First-principles data

| Compound | System | Method | Remark | Result |
|---|---|---|---|---|
| the aqueous cleavage of the Ge-H bond of GeH3-H by OH⁻ | 3 further explicit waters, etchant at 1 mol/L, associative path | ωB97M-V/C-PCM//B3LYP-D4 | this method missed its lab check; rough, as its top isn't a saddle; ωB97M-V's barriers for Ge and SiGe are far above those from measured etch rates | activation free energy at 25 °C (largest rise from the reactants or any earlier minimum) 116.2 kJ mol⁻¹; log10 of the Eyring rate constant per bond (s⁻¹) at 25 °C and 1 M etchant -7.6 |
| aqueous cleavage of the Si-N bond of Si(NH2)3-NHSiH3 (a cluster model of silicon nitride) by acetic acid | with 3 extra explicit water molecules and 1 M etchant, via an associative route other than the lowest route identified | ωB97M-V/SMD//B3LYP-D4 | this method missed its lab check; ωB97M-V's Si-N barriers are far below those from measured etch rates | activation free energy at 25 °C (largest rise from the reactants or any earlier minimum) 97.1 kJ mol⁻¹ |
| HF-assisted hydrolysis of the Ge–Si bond in the SiGe cluster model GeH2(SiH3)-SiH3 in aqueous solution | 1 M etchant, +3 explicit H2O, direct reaction, no adduct formed | ωB97M-V/SMD//B3LYP-D4 | this method missed its lab check; ωB97M-V's barriers for Ge and SiGe are far above those from measured etch rates | activation free energy at 25 °C (largest rise from the reactants or any earlier minimum) 182.9 kJ mol⁻¹; log10 of the Eyring rate constant per bond (s⁻¹) at 25 °C and 1 M etchant -19.2; log_10 of the second-order transition-state theory rate constant per bond in M⁻¹ s⁻¹ (25 °C, dilute limit) -19.2 |
| the aqueous cleavage of the Ge-Si bond of Ge(SiH3)(OH)2-SiH3 (a cluster model of SiGe) by water (helped by H3PO4) | 3 further explicit waters, etchant at 1 mol/L, direct path with no adduct | LC-ωPBE-D3(BJ)/SMD//B3LYP-D4 | this method missed its lab check; a lower path may exist; ωB97M-V's barriers for Ge and SiGe are far above those from measured etch rates | activation free energy at 25 °C (largest rise from the reactants or any earlier minimum) 184.5 kJ mol⁻¹; log10 of the Eyring rate constant per bond (s⁻¹) at 25 °C and 1 M etchant -19.5 |
| splitting of Ge(OH)3-OH at its Ge-O bond by HF with water as the solvent | explicit solvation by 3 further H2O, 1 mol dm⁻³ etchant, by an associative mechanism | LC-ωPBE-D3(BJ)/SMD//B3LYP-D4 | this method missed its lab check | activation free energy at 25 °C (largest rise from the reactants or any earlier minimum) 42.4 kJ mol⁻¹; log10 of the Eyring rate constant per bond (s⁻¹) at 25 °C and 1 M etchant 5.4 |
| acidic Zr–O hydrolysis (cluster: ZrF3-OZr(OH)3, model for: ZrO2, etchant: aq. H3O⁺) | 1 M etchant, +3 explicit H2O, hydrolytic cleavage | ωB97M-V/SMD//B3LYP-D4 | this method missed its lab check; the metal has fewer neighbors than in many solids, so may react far more easily than its film; the metal may hold too few waters; ωB97M-V's barriers on metals are below measured ones; forms with a further bridge, which can be much lower, were left out | activation free energy at 25 °C (largest rise from the reactants or any earlier minimum) 52.6 kJ mol⁻¹; log10 of the Eyring rate constant per bond (s⁻¹) at 25 °C and 1 M etchant 3.6 |
| F⁻-induced Ge–H bond scission in the SiGe model cluster Ge(SiH3)2F–H in water | with 3 extra explicit water molecules and 1 M etchant, via an associative route other than the lowest route identified | PBE0-D3(BJ)/SMD//B3LYP-D4 | this method missed its lab check; rough, as a constrained structure stands in for a saddle; ωB97M-V's barriers for Ge and SiGe are far above those from measured etch rates | activation free energy at 25 °C (largest rise from the reactants or any earlier minimum) 146.5 kJ mol⁻¹ |
| H3PO4-facilitated splitting of the Si–N linkage of Si(OH)2F-NHSiH3 (a molecular model of silicon nitride) by water in aqueous media | explicit solvation by 3 further H2O, 1 mol dm⁻³ etchant, by an associative mechanism | r2SCAN-D4/SMD//B3LYP-D4 | this method missed its lab check; ωB97M-V's Si-N barriers are far below those from measured etch rates | activation free energy at 25 °C (largest rise from the reactants or any earlier minimum) 32.0 kJ mol⁻¹; log10 of the Eyring rate constant per bond (s⁻¹) at 25 °C and 1 M etchant 7.2 |
| Si–N bond cleavage by F⁻ in the silicon nitride cluster model Si(OH)3-NH2 in aqueous solution | with 4 extra explicit water molecules and 1 M etchant, via an associative route other than the lowest route identified | LC-ωPBE-D3(BJ)/SMD//B3LYP-D4 | this method missed its lab check; ωB97M-V's Si-N barriers are far below those from measured etch rates | activation free energy at 25 °C (largest rise from the reactants or any earlier minimum) 50.4 kJ mol⁻¹ |
| Si-O bond-breaking reaction between the SiON model cluster Si(NH2)2(OH)-OSiH3 and water in aqueous solution | microsolvated by 3 additional waters, in pure water, associative channel | PBE0-D3(BJ)/SMD//B3LYP-D4 | this method missed its lab check; probably overstates the barrier, as another protonated group would leave first | overall free-energy barrier ΔG‡ (25 °C, largest climb from the reactants or any earlier minimum, even an off-pathway one) 69.8 kJ mol⁻¹; common logarithm of the transition-state theory (TST) rate per bond per second in pure water at 25 °C 0.6 |
| aqueous cleavage of the Si-O bond of Si(OH)3-OH by NH2OH (by its O) | explicit solvation by 3 further H2O, 1 mol dm⁻³ etchant, by an associative mechanism | LC-ωPBE-D3(BJ)/SMD//B3LYP-D4 | this method missed its lab check | activation free energy at 25 °C (largest rise from the reactants or any earlier minimum) 75.2 kJ mol⁻¹; log10 of the Eyring rate constant per bond (s⁻¹) at 25 °C and 1 M etchant -0.4 |
| Si-Si scission by OH⁻(aq) (Si model cluster: Si(OH)3-SiH3) | with 6 extra explicit water molecules and 1 M etchant, via an associative route other than the lowest route identified | r2SCAN-D4/SMD//B3LYP-D4 | this method missed its lab check | activation free energy at 25 °C (largest rise from the reactants or any earlier minimum) 57.2 kJ mol⁻¹ |